Simulation summary

r2SCAN predicts that RbCuTe3 [P-1] has an energy of formation of -0.44 eV/atom.